Calculated properties

Compound, System, Theory, Remark, TS energy relative to separated reactants [eV], Surface reaction barrier starting from the adsorbed state [eV], "Final-state energy with products adsorbed, relative to reactants at infinite separation [eV]", ΔE_rxn (separated reactants → separated products) [eV]
amorphous SiO2 with 4.1 OH per nm², "reaction O-H* + MoO2Cl2 → O-MoO2Cl* + HCl at a full inhibitor layer of 2,2,6,6-tetramethyl-3,5-heptanedione (enol) (bound by Hthd + OH* → C11H19O2* + H2O; 1.4 per nm²), 1.45 nm² cell", rev-vdW-DF2//r²SCAN+rVV10, not checked against measurements; one patch of a glass that a learned potential made; the reference layer relaxed to a lower form; the slab has a lower form, 0.38, 0.80, 0.05, 0.28